Calculated properties

| Compound | Space group | Case | Theory | Remark | Result |
|---|---|---|---|---|---|
| Fe5Co3B4 | Cm | (010)-plane biaxial strain: -0.8% | LDA | - | atomic volume 8.2 Å3/atom |
| AgCu5Sn2 | Pm | - | r²SCAN+rVV10 | - | electronic density of states near the Fermi level (within about 0.2 eV) 0.252 states/eV per atom |
| TiTaO4 | Cmmm | - | r²SCAN | - | electronic density of states near the Fermi level (within about 0.2 eV) 0.458 states/eV per atom; spin polarization around the Fermi energy 75.44 %; largest atomic spin magnetic moment 0.448 Bohr magnetons |
| Lu2Si2O7 | Fd-3m | +0.5% uniaxial strain along [110] | PBEsol | doubtful | hole effective mass mh* harmonically averaged over directions 1.315 m0 |